r2SCAN predicts that Cl in an interstitial position (Cl$_\text{i}$) in diamond cubic silicon (space group Fd$\bar{3}$m) (charge +1, C2 symmetry, atom: the defect's Cl, with 2 Si as neighbours) (remark: further local modes may be missing) has a bond angle Si-Cl-Si of 135 degrees.